DFT results

formula; theory; remark; static dielectric constant
non-crystalline Sn16.2Zn8.3Ge7.6Si4O63.9; r2SCAN; a learned potential made the glass; 11.678